DFT results

Calculations on Mo substituting for In (site 1 of 3) in In7Te10 [R32] (1 in 14) with rVV10 (remark: doubtful: it includes the strain energy of another functional's geometry) yield a substitution energy of 2.99 eV.